{"formula": "TiO2", "sg": "P21/c", "case": "on the lattice of HfO2", "experiment": "unstrained TiO2 (anatase, I41/amd): hole mass = 0.8 m_e (298 K)", "xc": "DFT-PBEsol", "hole mass (harmonic mean over directions) [m_e]": 1.871}
{"formula": "GaAl2N3", "sg": "Pm", "xc": "DFT-PBE", "shortest distance from N to its first shell of neighbours [Å]": 1.898, "longest distance from N to its first shell of neighbours [Å]": 1.972}
{"formula": "HfSnO₄", "sg": "R3̄m", "xc": "LAK", "formation energy [eV/atom]": -2.77}
{"formula": "Sc3AlN4", "sg": "I4/mmm", "case": "+1% biaxial strain in the (001) plane", "xc": "DFT-PBEsol", "remark": "doubtful", "lowest optical phonon at the zone centre (negative if imaginary) [cm⁻¹]": -76.32}